DFT results

crystal; space group; system; functional; remark; result
Td-tantalum iridium tetratelluride; -; relaxed using the r2SCAN functional, a the shortest axis and c the longest; HSE06; "without dispersion, so weakly bound layers or chains may lie too far apart; its Fermi surface is small, so slight doping could change this greatly; this method found a gap on its coarse mesh, which may be false"; Sharvin conductance per unit area through the (111) plane 0.0577 ×10¹⁵ S/m²
ScOsGe; P-62m; r2SCAN-relaxed structure; LAK; -; "Sharvin conductance per unit area through the (0001) plane 0.370 ×10¹⁵ S/m²; Sharvin conductance per unit area through the (10-10) plane 0.0658 ×10¹⁵ S/m²; Sharvin conductance per unit area through the (11-20) plane 0.0661 ×10¹⁵ S/m²; Sharvin conductance per unit area through the (10-11) plane 0.322 ×10¹⁵ S/m²"
LaPd₂Si₂; I4/mmm; -; RPBE; not checked against measurements; "Sharvin conductance per unit area through the (001) plane 0.727 ×10¹⁵ S/m²; Sharvin conductance per unit area through the (100) plane 0.511 ×10¹⁵ S/m²; Sharvin conductance per unit area through the (110) plane 0.502 ×10¹⁵ S/m²; Sharvin conductance per unit area through the (101) plane 0.573 ×10¹⁵ S/m²; Sharvin conductance per unit area through the (111) plane 0.535 ×10¹⁵ S/m²; ⟨G/A⟩ in the ballistic limit, averaged over all plane normals 0.604 ×10¹⁵ S/m²"
ScCu₄In; F-43m; r2SCAN-relaxed structure; PBEsol; -; "Sharvin conductance per unit area through the (001) plane 0.0685 ×10¹⁵ S/m²; Sharvin conductance per unit area through the (110) plane 0.0718 ×10¹⁵ S/m²; Sharvin conductance per unit area through the (111) plane 0.0720 ×10¹⁵ S/m²"
Ca2MgPt2; Immm; r2SCAN structure, axes a < b < c; r2SCAN; -; Sharvin conductance per unit area through the (111) plane 0.542 ×10¹⁵ S/m²
α-MgPd3; I4/mmm; r2SCAN structure; HSE06; -; "Sharvin conductance per unit area through the (001) plane 0.386 ×10¹⁵ S/m²; Sharvin conductance per unit area through the (100) plane 0.584 ×10¹⁵ S/m²; Sharvin conductance per unit area through the (110) plane 0.589 ×10¹⁵ S/m²; Sharvin conductance per unit area through the (101) plane 0.579 ×10¹⁵ S/m²; Sharvin conductance per unit area through the (111) plane 0.584 ×10¹⁵ S/m²"
BaZn₂Sn₂; P4/nmm; r2SCAN-relaxed structure; r²SCAN with spin–orbit coupling; -; "Sharvin conductance per unit area through the (001) plane 0.0949 ×10¹⁵ S/m²; Sharvin conductance per unit area through the (100) plane 0.392 ×10¹⁵ S/m²; Sharvin conductance per unit area through the (110) plane 0.354 ×10¹⁵ S/m²; Sharvin conductance per unit area through the (101) plane 0.365 ×10¹⁵ S/m²; Sharvin conductance per unit area through the (111) plane 0.341 ×10¹⁵ S/m²"
Li₃Al₂; R-3m; r2SCAN-relaxed structure; HSE06; -; "Sharvin conductance per unit area through the (0001) plane 0.405 ×10¹⁵ S/m²; Sharvin conductance per unit area through the (10-10) plane 0.447 ×10¹⁵ S/m²; Sharvin conductance per unit area through the (11-20) plane 0.439 ×10¹⁵ S/m²; Sharvin conductance per unit area through the (10-11) plane 0.434 ×10¹⁵ S/m²"
BaAl₂Ge₂; Pnma; r2SCAN-optimized geometry with lattice parameters b < a < c; LAK; its Fermi surface is small, so slight doping could change this greatly; "Sharvin conductance per unit area through the (001) plane 0.00939 ×10¹⁵ S/m²; Sharvin conductance per unit area through the (100) plane 0.0151 ×10¹⁵ S/m²; Sharvin conductance per unit area through the (010) plane 0.0253 ×10¹⁵ S/m²; Sharvin conductance per unit area through the (110) plane 0.0241 ×10¹⁵ S/m²; Sharvin conductance per unit area through the (101) plane 0.0134 ×10¹⁵ S/m²; Sharvin conductance per unit area through the (011) plane 0.0239 ×10¹⁵ S/m²"
Heusler ScPd₂In; Fm-3m; r2SCAN-relaxed structure; LAK; the lattice has imaginary phonons at 295 K in one or more functionals; "Sharvin conductance per unit area through the (001) plane 0.694 ×10¹⁵ S/m²; Sharvin conductance per unit area through the (110) plane 0.755 ×10¹⁵ S/m²; Sharvin conductance per unit area through the (111) plane 0.805 ×10¹⁵ S/m²"
SrGaSn; P6₃/mmc; r2SCAN-relaxed structure; LAK; -; "Sharvin conductance per unit area through the (0001) plane 0.125 ×10¹⁵ S/m²; Sharvin conductance per unit area through the (10-10) plane 0.0779 ×10¹⁵ S/m²; Sharvin conductance per unit area through the (11-20) plane 0.0775 ×10¹⁵ S/m²; Sharvin conductance per unit area through the (10-11) plane 0.0819 ×10¹⁵ S/m²"
LuNiSn₄; Cmmm; geometry optimized at the r²SCAN level, axis convention a < c < b; HSE06; -; "Sharvin conductance per unit area through the (001) plane 0.420 ×10¹⁵ S/m²; Sharvin conductance per unit area through the (100) plane 0.488 ×10¹⁵ S/m²; Sharvin conductance per unit area through the (010) plane 0.185 ×10¹⁵ S/m²; Sharvin conductance per unit area through the (110) plane 0.485 ×10¹⁵ S/m²; Sharvin conductance per unit area through the (101) plane 0.445 ×10¹⁵ S/m²; Sharvin conductance per unit area through the (011) plane 0.417 ×10¹⁵ S/m²"
Pd5CdP; P4/mmm; r2SCAN structure; LAK; -; "Sharvin conductance per unit area through the (001) plane 0.500 ×10¹⁵ S/m²; Sharvin conductance per unit area through the (100) plane 0.410 ×10¹⁵ S/m²; Sharvin conductance per unit area through the (110) plane 0.447 ×10¹⁵ S/m²; Sharvin conductance per unit area through the (101) plane 0.464 ×10¹⁵ S/m²; Sharvin conductance per unit area through the (111) plane 0.468 ×10¹⁵ S/m²"
BaCuSn₂; Cmcm; r2SCAN-optimized geometry with lattice parameters c < a < b; LAK; -; Sharvin conductance per unit area through the (111) plane 0.407 ×10¹⁵ S/m²
Y₂Rh₃Sn₅; Cmc2₁; geometry optimized at the r²SCAN level, axis convention a < c < b; HSE06; -; "Sharvin conductance per unit area through the (001) plane 0.223 ×10¹⁵ S/m²; Sharvin conductance per unit area through the (100) plane 0.529 ×10¹⁵ S/m²; Sharvin conductance per unit area through the (010) plane 0.126 ×10¹⁵ S/m²; Sharvin conductance per unit area through the (110) plane 0.522 ×10¹⁵ S/m²; Sharvin conductance per unit area through the (101) plane 0.477 ×10¹⁵ S/m²; Sharvin conductance per unit area through the (011) plane 0.220 ×10¹⁵ S/m²"
SrNi₃Ge₂; P6₃/mmc; r2SCAN-relaxed structure; r2SCAN; -; "Sharvin conductance per unit area through the (0001) plane 0.138 ×10¹⁵ S/m²; Sharvin conductance per unit area through the (10-10) plane 0.718 ×10¹⁵ S/m²; Sharvin conductance per unit area through the (11-20) plane 0.698 ×10¹⁵ S/m²; Sharvin conductance per unit area through the (10-11) plane 0.699 ×10¹⁵ S/m²"
Ti₃Pt₅; Ibam; geometry optimized at the r²SCAN level, axis convention a < c < b; r2SCAN; -; "Sharvin conductance per unit area through the (001) plane 0.358 ×10¹⁵ S/m²; Sharvin conductance per unit area through the (100) plane 0.416 ×10¹⁵ S/m²; Sharvin conductance per unit area through the (010) plane 0.296 ×10¹⁵ S/m²; Sharvin conductance per unit area through the (110) plane 0.399 ×10¹⁵ S/m²; Sharvin conductance per unit area through the (101) plane 0.400 ×10¹⁵ S/m²; Sharvin conductance per unit area through the (011) plane 0.350 ×10¹⁵ S/m²"
YNiSn; Pnma; r2SCAN-optimized geometry with lattice parameters b < a < c; PBEsol; -; "Sharvin conductance per unit area through the (001) plane 0.333 ×10¹⁵ S/m²; Sharvin conductance per unit area through the (100) plane 0.386 ×10¹⁵ S/m²; Sharvin conductance per unit area through the (010) plane 0.535 ×10¹⁵ S/m²; Sharvin conductance per unit area through the (110) plane 0.496 ×10¹⁵ S/m²; Sharvin conductance per unit area through the (101) plane 0.366 ×10¹⁵ S/m²; Sharvin conductance per unit area through the (011) plane 0.503 ×10¹⁵ S/m²"
CaAg; Cmcm; -; PBEsol; not checked against measurements; "Sharvin conductance per unit area through the (111) plane 0.586 ×10¹⁵ S/m²; ⟨G/A⟩ in the ballistic limit, averaged over all plane normals 0.555 ×10¹⁵ S/m²"
TaNiB; Cmcm; r2SCAN-optimized geometry with lattice parameters c < a < b; LAK; -; Sharvin conductance per unit area through the (111) plane 0.515 ×10¹⁵ S/m²
Li₅Ni₃N₃; P-62m; -; LAK; not checked against measurements; "Sharvin conductance per unit area through the (0001) plane 1.28 ×10¹⁵ S/m²; Sharvin conductance per unit area through the (10-10) plane 0.111 ×10¹⁵ S/m²; Sharvin conductance per unit area through the (11-20) plane 0.116 ×10¹⁵ S/m²; Sharvin conductance per unit area through the (10-11) plane 1.09 ×10¹⁵ S/m²; ⟨G/A⟩ in the ballistic limit, averaged over all plane normals 0.651 ×10¹⁵ S/m²"
Ta3B4; Immm; r2SCAN structure, axes a < b < c; r2SCAN; -; Sharvin conductance per unit area through the (111) plane 0.722 ×10¹⁵ S/m²
MoCo2B4; Immm; r2SCAN structure, axes a < b < c; r2SCAN; -; Sharvin conductance per unit area through the (111) plane 0.572 ×10¹⁵ S/m²
Zr₅CuSn₃; P6₃/mcm; r2SCAN-relaxed structure; PBEsol; -; "Sharvin conductance per unit area through the (0001) plane 0.545 ×10¹⁵ S/m²; Sharvin conductance per unit area through the (10-10) plane 0.245 ×10¹⁵ S/m²; Sharvin conductance per unit area through the (11-20) plane 0.246 ×10¹⁵ S/m²; Sharvin conductance per unit area through the (10-11) plane 0.465 ×10¹⁵ S/m²"